Calculated properties

LAK on r2SCAN geometries run on amorphous InGaZnO4 generated with a cooling rate of 270 K/ps, In atom (bonded to 6 O at 2.15 to 2.27 Å), quenched structure 4, no defects (remark: such values missed their lab check, which had only other elements; a learned potential made the glass) finished: C_Q(¹¹⁵In) = 150 MHz